DFT results

## extra H atom at an interstitial site near the amorphous HfO2/amorphous In2O3 interface, 0.9 Å into the amorphous In2O3 from interface 1, bonded to 1 O at charge +1, bonded to 2 In at charge -1
HSE06 results
remark: one site in one model; shallow levels aren't counted
charge state stable throughout the band gap of amorphous In2O3: 1 e